Calculated properties

| Compound | Symmetry | Case | Functional | Remark | Result |
|---|---|---|---|---|---|
| orthorhombic Co6Fe3AlIn2 | #71 | - | DFT-r2SCAN | - | net magnetic moment 1.34 μB/atom |
| titanite-type CaGe2O5 | #15 | Ni dopant on a Ge site (Ni_{Ge}) (6-fold site), 1 of 8 replaced | DFT-PBEsol | - | calculated gap between filled and empty levels 0.627 eV |
| V2Ru3Ir3 | P-6m2 | Au substituting for Ir, 1 in 9 | PET-OMAD-S (machine-learned potential) | - | substitution energy 1.21 eV |
| tetragonal Pt4Pd3Sb | #139 | - | DFT-r2SCAN | - | volume 15.7 Å³/atom |
| Heusler MnFe2Al | Fm-3m | (110) surface, 4.0 Å film | vdW-DF-cx | not the ground state | work function 4.56 eV |
| trigonal WSnS4 | #164 | neutral vacancy on the Sn sublattice (V_{Sn}), pure-element reservoirs, 48-atom supercell | HSE06+D3(BJ) | doubtful: it includes the strain energy of another functional's geometry | formation energy 4.96 eV |
| Zr2TiS3Se3 | Cm | - | HSE06+D3 | - | mean spacing of the layers 6.165 Å |
| monoclinic In5AsSb4 | #8 | neutral antisite In on the Sb sublattice (In_{Sb}) (site 2 of 4), pure-element reservoirs, 30-atom supercell | DFT-HSE06 | doubtful: it includes the strain energy of another functional's geometry | formation energy 1.99 eV |
| rhombohedral Ge5Si4C | #160 | (11-20) surface plane, slab thickness = 7.6 Å | DFT-r2SCAN | - | ionization energy 4.82 eV |
| orthorhombic MgScZn3 | #63 | (001) surface plane, slab thickness = 4.3 Å | DFT-r2SCAN | - | work function 4.01 eV |
| hexagonal Hf3Ti3Ge2Si | #189 | - | DFT-PBEsol | - | density of states within about 0.2 eV of the Fermi level 0.501 states/eV per atom; shear modulus (Hill average) 89.97 GPa; Young's modulus (Hill average) 224.4 GPa; elastic constant C11 270.9 GPa; elastic constant C12 78.45 GPa; elastic constant C13 109.2 GPa |
| cubic CuCr2O4 | #227 | neutral antisite Cu on the Cr sublattice (Cu_{Cr}), pure-element reservoirs, 28-atom supercell | r2SCAN+rVV10 | doubtful | formation energy 4.14 eV |
| orthorhombic Sr2MgSb2 | #36 | - | DFT-r2SCAN | - | hole mass (harmonic mean over directions) 0.344 m_e |
| rhombohedral LiScPb2O6 | #146 | - | SevenNet-0 (machine-learned potential) | - | bulk modulus 89 GPa |
| trigonal GaAl3P2As2 | #156 | - | DFT-PBEsol | - | formation energy -0.46 eV/atom |
| rhombohedral Sc4Pt2Ag | #166 | (0001) surface plane, slab thickness = 22.2 Å | DFT-r2SCAN | - | mean distance to the nearest neighbour 2.779 Å; distance between the film's outermost nuclei 20.60 Å; shortest distance between two atoms 2.726 Å |
| Sr4Zn3HgO8 | R-3m | - | SG4 | - | volume 19.1 Å³/atom |
| cubic Mo4GaS8 | #216 | W dopant on a Mo site (W_{Mo}), dopant: W, 6.25% | DFT-HSE06 | - | largest spin moment on one atom 0.212 μB |
| tetragonal RhCoP | #129 | neutral vacancy on the Co sublattice (V_{Co}), 24-atom supercell | DFT-PBEsol | - | density of states within about 0.4 eV of the Fermi level 0.816 states/eV per atom |
| cubic KNa2P | #225 | (110) surface plane, slab thickness = 10.1 Å | DFT-PBEsol | - | electron affinity 2.42 eV |
| orthorhombic Y3AlSe2 | #71 | (001) surface plane, slab thickness = 6.3 Å | DFT-PBEsol | - | surface energy 1.19 J/m2 |
| tetragonal CaLa4N4 | #87 | (100) surface plane, slab thickness = 8.2 Å | r2SCAN+SOC | - | density of states within about 0.2 eV of the Fermi level 0.384 states/eV per atom |
| orthorhombic Sc2BiSbO8 | #65 | (010) surface plane, slab thickness = 10.4 Å | DFT (LDA) | - | electron affinity 7.04 eV |
| tetragonal ScNiC2 | #129 | (100) surface plane, slab thickness = 6.7 Å | r2SCAN+rVV10 | - | density of states within about 0.2 eV of the Fermi level 0.474 states/eV per atom |